DFT results

Sb substituting for Si at the metastable form of the coincidence interface of Si-terminated NiSi2(111) with O-terminated α-quartz SiO2(0001), solute occupying the most open Si site, one per 0.88 nm², surface cells matched 7:4, rotated by 19.1°, SiO2 strained 2.4% and 2.4%; DFT-r2SCAN (remark: not checked against measurements; an idealized interface, with no sites tried inside the SiO2; the partner has distorted; the clean interface may be only metastable); segregation energy from a substitutional site in bulk NiSi2 (negative if bound) -2.55 eV
Si substituting for Ni at the metastable form of the coincidence interface of Si-terminated NiSi2(111) with N-terminated TiN(111), TiN strained -2.8% and -2.8% to fit a 7:12 surface-cell match at 10.9°, antisite density one per 0.88 nm²; DFT-r2SCAN (remark: not checked against measurements; an idealized interface, with no sites tried inside the TiN; the clean interface may be only metastable); segregation energy from a substitutional site in bulk NiSi2 (negative if bound) (most stable site) -2.27 eV